{"formula": "tetragonal iron cobalt platinum nitride FeCo2PtN", "sg": "P4/mmm, no. 123", "case": "(001)-plane biaxial strain: +2%", "xc": "GGA-PBEsol", "net spin moment [μB per atom]": 1.20}
{"formula": "InGaSb2", "sg": "P4/mmm", "case": "+2% uniaxial strain along [110]", "xc": "r²SCAN", "remark": "doubtful: the k-mesh, or the interpolation on it, may be too coarse", "c-axis length [Å]": 5.940, "average nearest-neighbor distance ⟨dNN⟩ [Å]": 2.946, "shortest Sb–neighbor distance in the first coordination shell [Å]": 2.946, "⟨ε⊥⟩ [%]": -0.380}
{"formula": "WO3", "sg": "P-421m", "case": "+0.5% biaxial strain in the (110) plane", "observed": "unstrained WO3 (P21/c): electron mass 0.9 m_e (298 K, approximate value)", "xc": "r²SCAN", "remark": "doubtful", "CBM effective mass [mₑ]": 0.36}
{"formula": "monoclinic C2H8N2", "sg": "P21/c, no. 14", "xc": "HSE06+D3", "CBM effective mass [mₑ]": 0.65}
{"formula": "CsRbH2", "sg": "P4/mmm", "case": "-1.2% biaxial strain in the (110) plane", "xc": "GGA-PBEsol", "lattice strain perpendicular to the (110) planes [%]": 0.616}
{"formula": "hexagonal vanadium nickel antimonide VNiSb", "sg": "P63/mmc, no. 194", "xc": "rMS-RPBEl", "near-Fermi-level density of states (DOS, window half-width ≈ 0.4 eV) [states/eV per atom]": 0.805, "spin polarization P close to the Fermi level [%]": 14.38, "maximum site-projected spin moment [μB]": 1.361}
{"formula": "monoclinic C2H4P4", "sg": "Cc, no. 9", "xc": "HSE06+D3", "calculated lowest direct bandgap [eV]": 3.113}
{"formula": "Al5B2P2As5", "sg": "R3m", "case": "+2% biaxial strain in the (0001) plane", "xc": "GGA-PBEsol", "E(ε) − E(0) [meV atom⁻¹]": 8.048, "⟨σ∥⟩ (tension positive) [GPa]": 3.219}
{"formula": "trigonal strontium cobalt palladium oxide SrCoPdO6", "sg": "P-31m, no. 162", "xc": "BEEF-vdW", "remark": "doubtful: a missing or small moment may come from starting with too little spin, or none", "near-Fermi-level density of states (DOS, window half-width ≈ 0.4 eV) [states/eV per atom]": 0.713, "spin polarization P close to the Fermi level [%]": -26.21, "total energy with respect to the P312-ordered phase [meV atom⁻¹]": 13.89}
{"formula": "Hf3Ti2C2N3", "sg": "R3m", "xc": "MACE-MPA-0 (machine-learned potential)", "shear modulus (VRH average) [GPa]": 170.2, "polycrystalline Young's modulus (Hill) [GPa]": 418.2, "c11 [GPa]": 499.8, "c12 [GPa]": 149.2, "c13 [GPa]": 144.6, "c33 [GPa]": 436.7}
{"formula": "triclinic SnZnGePAs", "sg": "P1, no. 1", "case": "(001)-plane biaxial strain: +2%", "xc": "r²SCAN", "E(ε) − E(0) [meV atom⁻¹]": 7.172, "⟨σ∥⟩ (tension positive) [GPa]": 2.524}
{"formula": "orthorhombic Ca-Ir-In compound CaIrIn2", "sg": "Cmcm, no. 63", "xc": "OFR2", "calculated band gap Eg [eV]": 0.00}
{"formula": "rhombohedral Ag-Al compound AgAl4", "sg": "R-3m, no. 166", "xc": "MACE-MPA-0 (machine-learned potential)", "formation energy [eV atom⁻¹]": -0.02}
{"formula": "Ba2PbZr3O9", "sg": "C2", "case": "+1.2% biaxial strain in the (100) plane", "xc": "r²SCAN", "longest Zr–neighbour distance in the first coordination sphere [Å]": 2.204, "lattice strain perpendicular to the (100) planes [%]": -0.812}
{"formula": "monoclinic C12H6S6", "sg": "C2/c, no. 15", "xc": "HSE06+D3(BJ)", "calculated band gap Eg [eV]": 1.75}
{"formula": "tetragonal Lu-Fe-Mg compound Lu4FeMg3", "sg": "P4/mmm, no. 123", "xc": "r2SCAN+rVV10", "near-Fermi-level density of states (DOS, window half-width ≈ 0.2 eV) [states/eV per atom]": 0.498}